Calculated properties

Within r2SCAN, LiAgCoF6 (C2/c) is found to have a formation energy from the elements of -2.1 eV per atom.

Within r²SCAN+rVV10, Sc2Se3 (Fddd) is found to have a formation energy from the elements of -2.0 eV per atom.

YScN2 (R-3m) was studied in PBE, where its formation energy from the elements equals -1.7 eV per atom.

La8I7 (P-6m2) was studied in r2SCAN, where its formation energy from the elements equals -1.1 eV per atom.